{"compound": "Cs3TaS2Se2", "space_group": "Fmm2", "system": "(001)-plane biaxial strain: -1%", "method": "DFT-PBEsol", "theoretical band gap [eV]": 2.5}
{"compound": "CaMgCd2O4", "space_group": "Cmmm", "method": "DFT-PBEsol", "electron effective mass [m_e]": 0.18}
{"compound": "B2 CoAl", "space_group": "Pm-3m", "method": "DFT (r2SCAN)", "lattice constant a [Å]": 2.821, "density [g/cm³]": 6.354, "mean distance to the nearest neighbour [Å]": 2.443, "mean distance from Co to its 8 nearest neighbours [Å]": 2.443, "measured": "a = 2.88 Å (β, B2, CsCl type, phase in Co-Al-W alloys), density 6.14 g/cm³ (B2, from lattice parameters)"}
{"compound": "Ca4Ga2Al", "space_group": "R-3m", "method": "SevenNet-0 (machine-learned potential)", "bulk modulus [GPa]": 29}
{"compound": "Cs3RbS2", "space_group": "P-4m2", "method": "DFT (r2SCAN)", "remark": "without LO-TO splitting", "highest zone-center phonon [cm-1]": 176}
{"compound": "LuScTi4Co6", "space_group": "I4/mmm", "method": "MACE-MPA-0 (machine-learned potential)", "transverse speed of sound in a polycrystal [km/s]": 2.651, "elastic Debye temperature [K]": 365.3}
{"compound": "LaHI2", "space_group": "R3m", "method": "TASK", "electron effective mass [m_e]": 1.92}
{"compound": "La3AuIn2", "space_group": "P4/mmm", "method": "DFT-PBEsol", "theoretical band gap [eV]": 0.0}
{"compound": "Ba2SrGa2", "space_group": "P-3m1", "method": "DFT (LDA)", "theoretical band gap [eV]": 0.0}
{"compound": "BN", "space_group": "Fmm2", "system": "+2.25% shear strain between [001] and [100]", "method": "r2SCAN+rVV10", "energy relative to the unstrained cell [meV/atom]": 5.089, "shear stress [GPa]": 8.128}
{"compound": "InAl4N5", "space_group": "Imm2", "system": "(001)-plane biaxial strain: -2%", "method": "DFT-PBEsol", "lowest optical phonon at the zone centre (negative if imaginary) [cm⁻¹]": 111.8, "mean lattice thermal conductivity at 300 K [W/(m K)]": 83.34, "mean lattice thermal conductivity at 300 K with a single isotope of each element [W/(m K)]": 83.66}
{"compound": "CaYPS", "space_group": "R3m", "method": "DFT-PBEsol", "lowest optical phonon at the zone centre (negative if imaginary) [cm⁻¹]": 147.2}
{"compound": "YAl2", "space_group": "P6/mmm", "system": "(0001)-plane biaxial strain: +1%", "method": "DFT (LDA)", "density of states within about 0.2 eV of the Fermi level [states/eV per atom]": 0.401, "mean Fermi velocity [10⁵ m/s]": 5.713, "mean in-plane stress, positive in tension [GPa]": 1.606}
{"compound": "Pb5STe4", "space_group": "R3m", "method": "DFT (LDA)", "remark": "doubtful: the gap is so narrow that the bands may be crossed or inverted", "theoretical smallest direct gap [eV]": 0.686}
{"compound": "Ba2ZrSnO6", "space_group": "Fm-3m", "method": "DFT-PBEsol", "formation energy [eV/atom]": -2.9}
{"compound": "Zr8Co2FeNi", "space_group": "P422", "method": "DFT-PBEsol", "density of states within about 0.4 eV of the Fermi level [states/eV per atom]": 1.222, "shear modulus (Hill average) [GPa]": 25.33, "Young's modulus (Hill average) [GPa]": 71.06, "elastic constant C11 [GPa]": 175.0, "elastic constant C12 [GPa]": 149.8, "elastic constant C13 [GPa]": 83.51}
{"compound": "CaNiZn", "space_group": "Imma", "system": "on the lattice of CaNiAu", "method": "DFT (r2SCAN)", "density of states within about 0.2 eV of the Fermi level [states/eV per atom]": 0.644, "Drude plasma energy (mean over directions) [eV]": 4.539, "resistivity times mean free path, ρλ (mean over directions) [10⁻¹⁶ Ω m²]": 12.10}
{"compound": "SnGe3Se3Te", "space_group": "Pm", "system": "biaxially strained by -2.4% in the (001) plane, cell otherwise fixed", "method": "rVV10", "energy relative to the unstrained cell [meV/atom]": 7.922, "mean in-plane stress, positive in tension [GPa]": -2.023}
{"compound": "Ca3W2N6", "space_group": "I4/mmm", "method": "DFT-PBEsol", "volume [Å³/atom]": 13}
{"compound": "Ge2S3Te", "space_group": "Pmn21", "method": "rev-vdW-DF2", "remark": "doubtful: it relaxed to a cell whose proportions differ from the given one's by over 8%", "formation energy [eV/atom]": -0.2}
{"compound": "TaW", "space_group": "Cmmm", "method": "DFT (LDA)", "density of states within about 0.2 eV of the Fermi level [states/eV per atom]": 0.671, "mean Fermi velocity [10⁵ m/s]": 7.088}
{"compound": "Sn3Si2", "space_group": "Imm2", "system": "+1% uniaxial strain along [010], other dimensions held", "method": "DFT-PBEsol", "theoretical band gap [eV]": 0.0}
{"compound": "WMoRu6", "space_group": "P-6m2", "method": "r2SCAN+D3(BJ)+SOC", "volume [Å³/atom]": 14}
{"compound": "TaNiP", "space_group": "P-6m2", "method": "DFT (LDA)", "formation energy [eV/atom]": -0.8}